{"compound": "RhCo3Pt", "system": "(11-20) film, about 8 Å thick, with Cu for the outermost Rh", "method": "r²SCAN", "density of states within about 0.2 eV of the Fermi level [states/eV per atom]": 0.830, "spin polarisation near the Fermi level [%]": -60.33, "largest spin moment on one atom [μB]": 2.145}
{"compound": "Ga1 Sc2 Sn3", "system": "(001)-oriented film, about 8 Å thick, orientation given in the ordered crystal's axes, with zinc in place of the outermost tin", "method": "HSE06", "remark": "doubtful", "density of states within about 0.2 eV of the Fermi level [states/eV per atom]": 0.709}
{"compound": "Au1 In1 Sc1 (10-10)", "space_group": "P6_3/mmc", "system": "8.3 Å thin film", "method": "r2SCAN+D3(BJ)-ATM", "density of states within about 0.2 eV of the Fermi level [states/eV per atom]": 0.592}
{"compound": "Nb2 O8 Ti1 W1 (100)", "space_group": "Cmmm", "system": "10.2 Å thin film", "method": "SCAN+rVV10", "density of states within about 0.2 eV of the Fermi level [states/eV per atom]": 0.359}
{"compound": "Au3In3Sn2", "space_group": "Pmm2", "system": "(110) surface, 7.1 Å film", "method": "HSE06", "density of states within about 0.2 eV of the Fermi level [states/eV per atom]": 0.384}
{"compound": "MgNd2Ni2", "space_group": "P4/mbm", "system": "(100) surface, 3.7 Å film", "method": "PBEsol+SOC", "density of states within about 0.2 eV of the Fermi level [states/eV per atom]": 2.597, "largest spin moment on one atom [μB]": 3.181}
{"compound": "Ga1 Sc2 Zn1 (110)", "space_group": "Fm-3m", "system": "4.7 Å thin film", "method": "N12", "remark": "doubtful", "density of states within about 0.2 eV of the Fermi level [states/eV per atom]": 1.225}
{"compound": "Hf4VGa3", "space_group": "I4/mcm", "system": "(101) surface, 11.6 Å film", "method": "HSEsol", "density of states within about 0.2 eV of the Fermi level [states/eV per atom]": 0.674}
{"compound": "Ga3 Ge2 La3 Pd1", "space_group": "P-62m", "method": "r²SCAN", "density of states within about 0.2 eV of the Fermi level [states/eV per atom]": 0.408}
{"compound": "Al1 Y1", "space_group": "Pm-3m", "method": "r2SCAN+rVV10", "density of states within about 0.2 eV of the Fermi level [states/eV per atom]": 0.323, "mean Fermi velocity [10⁵ m/s]": 6.097}
{"compound": "Ti5RhCo4", "space_group": "P4/mmm", "system": "(110) surface, 8.3 Å film", "method": "BEEF-vdW", "density of states within about 0.2 eV of the Fermi level [states/eV per atom]": 0.932, "spin polarisation near the Fermi level [%]": 10.52, "largest spin moment on one atom [μB]": 0.720}
{"compound": "As1 Cu4 (110)", "space_group": "I4/m", "system": "4.1 Å thin film", "method": "r2SCAN+D3(BJ)", "density of states within about 0.2 eV of the Fermi level [states/eV per atom]": 0.539}
{"compound": "rock-salt plutonium monoantimonide (001)", "system": "15.3 Å thin film", "method": "PBEsol+SOC", "density of states within about 0.2 eV of the Fermi level [states/eV per atom]": 3.629, "largest spin moment on one atom [μB]": 4.697, "largest orbital moment on one atom, in size [μB]": 3.038}
{"compound": "Cu1 Mg4 Pd5 (110)", "space_group": "P4/mmm", "system": "8.9 Å thin film", "method": "HSE12", "remark": "doubtful", "density of states within about 0.2 eV of the Fermi level [states/eV per atom]": 0.319}
{"compound": "Au3GeSb", "space_group": "P-1", "method": "PBEsol", "density of states within about 0.2 eV of the Fermi level [states/eV per atom]": 0.342}
{"compound": "As1 Cu1 Hf1 Si1", "space_group": "P4/nmm", "method": "HSE06", "density of states within about 0.2 eV of the Fermi level [states/eV per atom]": 0.130}
{"compound": "Ti3Ir2Pt", "space_group": "P4/mmm", "method": "SOGGA", "density of states within about 0.2 eV of the Fermi level [states/eV per atom]": 1.007}
{"compound": "Al1 Pd2 (110)", "space_group": "I4/mmm", "system": "14.5 Å thin film", "method": "r2SCAN-L", "density of states within about 0.2 eV of the Fermi level [states/eV per atom]": 0.359}
{"compound": "Cu2InSn", "space_group": "Pmmn", "method": "PBEsol", "density of states within about 0.2 eV of the Fermi level [states/eV per atom]": 0.341, "shear modulus (Hill average) [GPa]": 34.20, "Young's modulus (Hill average) [GPa]": 91.23, "Poisson's ratio (Hill average)": 0.334, "longitudinal speed of sound in a polycrystal [km/s]": 4.077, "transverse speed of sound in a polycrystal [km/s]": 2.036}
{"compound": "In2 N1 Zr4 (101)", "space_group": "I4_1/amd", "system": "8.7 Å thin film", "method": "r²SCAN", "density of states within about 0.2 eV of the Fermi level [states/eV per atom]": 0.844}
{"compound": "Ta5Mo", "space_group": "C2/m", "system": "(100) surface, 9.8 Å film", "method": "HSE06", "density of states within about 0.2 eV of the Fermi level [states/eV per atom]": 0.690}
{"compound": "Mo1 N1 Zr1 (100)", "space_group": "P4/nmm", "system": "6.4 Å thin film", "method": "HSE06", "density of states within about 0.2 eV of the Fermi level [states/eV per atom]": 0.575}
{"compound": "Bi2 Ni1 O6 (001)", "space_group": "P4_2/mnm", "system": "14.7 Å thin film", "method": "HSE06", "density of states within about 0.2 eV of the Fermi level [states/eV per atom]": 0.088, "spin polarisation near the Fermi level [%]": 92.39, "largest spin moment on one atom [μB]": 1.654}
{"compound": "Cu1 Hf4 Rh1 (101)", "space_group": "P4/mmm", "system": "12.2 Å thin film", "method": "WC", "density of states within about 0.2 eV of the Fermi level [states/eV per atom]": 0.798}
{"compound": "Ge1 Se1 Te1", "space_group": "P2_1/m", "method": "LDA", "density of states within about 0.2 eV of the Fermi level [states/eV per atom]": 0.055}
{"compound": "P1 Si1 Ta1", "space_group": "P4/nmm", "method": "PBEsol", "density of states within about 0.2 eV of the Fermi level [states/eV per atom]": 0.229, "shear modulus (Hill average) [GPa]": 112.0, "Young's modulus (Hill average) [GPa]": 280.8, "elastic constant C11 [GPa]": 330.6, "elastic constant C12 [GPa]": 119.2, "elastic constant C13 [GPa]": 96.27}
{"compound": "As1 Ni2 Se2", "space_group": "P6_3/mmc", "system": "free-standing 2D crystal, number of layers: 4", "method": "LDA", "density of states within about 0.2 eV of the Fermi level [states/eV per atom]": 0.568}
{"compound": "Al1 C1 Ti2", "space_group": "R3m", "method": "HISS", "density of states within about 0.2 eV of the Fermi level [states/eV per atom]": 0.246, "mean Fermi velocity [10⁵ m/s]": 5.682}
{"compound": "Sc6IrCo5", "space_group": "Cmmm", "system": "(010) surface, 13.1 Å film", "method": "r2SCAN+rVV10", "density of states within about 0.2 eV of the Fermi level [states/eV per atom]": 0.533, "largest spin moment on one atom [μB]": 1.489}
{"compound": "Fe2 Pd7 (010)", "space_group": "Fmmm", "system": "11.3 Å thin film", "method": "optPBE-vdW", "density of states within about 0.2 eV of the Fermi level [states/eV per atom]": 0.897, "spin polarisation near the Fermi level [%]": -51.10, "largest spin moment on one atom [μB]": 3.226}
{"compound": "Hf2TiCrC4", "space_group": "C2/m", "system": "(010) surface, 7.8 Å film", "method": "r²SCAN", "density of states within about 0.2 eV of the Fermi level [states/eV per atom]": 0.312, "spin polarisation near the Fermi level [%]": 15.75, "largest spin moment on one atom [μB]": 1.820}
{"compound": "Cu2 Ni1 Ru1 (11-20)", "space_group": "R3m", "system": "7.7 Å thin film", "method": "PBEsol", "density of states within about 0.2 eV of the Fermi level [states/eV per atom]": 1.171}